ordered In₀.₂₅Ga₀.₂₅Al₀.₅N (space group P-42m); PET-OMat-S (machine-learned potential); average lattice thermal conductivity at 300 K: 78.17 W/(m K); κL perpendicular to c at 300 K: 84.95 W/(m K); lattice thermal conductivity κL along c at 300 K: 64.60 W/(m K); Tr(κL)/3 at 300 K with zero isotopic mass variance: 79.71 W/(m K)
NaPdO₆Br (space group P312); r2SCAN+D3(BJ)-ATM; frequency of the lowest Γ-point optical mode (negative values denote imaginary frequencies): 173.9 1/cm; orientationally averaged electronic relative permittivity εr,∞: 5.115; n∞ (orientational average): 2.262
MnCaSe₂ (space group R-3m); DFT (PBEsol) (remark: not the ground state); crystallographic density Dx: 4.761 g/cc; nearest-neighbor distance averaged over all atoms: 2.760 Å; length of lattice vector a: 3.980 Å; unit-cell edge length c: 19.30 Å; ⟨d⟩ from the Ca site to its 12 NNs: 3.428 Å
InB₃AsPSb₂ (space group P1); DFT (r2SCAN); average bond length from As to its 3 closest atoms: 2.151 Å